## coherent rutile TiO2/ZrO2 multilayer with periodic (001) stacking, 1 and 1 cation planes in turn, stress-free, space group Cmc21, the ideal rutile cell's axes a ≤ b
PBEsol on r2SCAN+rVV10 geometries results
remark: not checked against measurements
mean Born effective charge of Zr along a: 6.06 e
mean Born effective charge of Zr along b: 6.06 e
mean Born effective charge of Zr along c: 6.44 e
mean Born effective charge of Ti along a: 5.44 e
mean Born effective charge of Ti along b: 5.44 e
mean Born effective charge of Ti along c: 5.85 e

## perovskite cell of 8 SrZrO3 units with 2 of its strontium atoms replaced by calcium, single SQS, zero stress, space group P21/m, pseudocubic axes a ≤ b ≤ c
PBEsol on r2SCAN+rVV10 geometries results
remark: not checked against measurements
mean Born effective charge of Zr along a: 5.90 e
mean Born effective charge of Zr along b: 5.87 e
mean Born effective charge of Zr along c: 5.94 e
mean Born effective charge of O along a: -2.78 e
mean Born effective charge of O along b: -2.78 e
mean Born effective charge of O along c: -2.82 e

## anatase-phase TiO2 in which zirconium replaces 4 of the titanium atoms in 8 formula units, single SQS, zero stress, space group P21, ideal anatase axes with a ≤ b
PBEsol on r2SCAN+rVV10 geometries results
remark: not checked against measurements
mean Born effective charge of Zr along a: 5.71 e
mean Born effective charge of Zr along b: 5.71 e
mean Born effective charge of Zr along c: 5.47 e
mean Born effective charge of Ti along a: 6.09 e
mean Born effective charge of Ti along b: 6.09 e
mean Born effective charge of Ti along c: 5.12 e